Calculated properties

When As1 Co2 P1 (P-6m2) is calculated with PBEsol, the DOS near EF (about ±0.2 eV) is 0.587 states/eV per atom and the mean Fermi velocity ⟨vF⟩ is 4.877 10⁵ m/s. When B2 TiPt (Pm-3m) is calculated with TPSS, the DOS near EF (about ±0.2 eV) is 1.405 states/eV per atom and the mean Fermi velocity ⟨vF⟩ is 3.952 10⁵ m/s.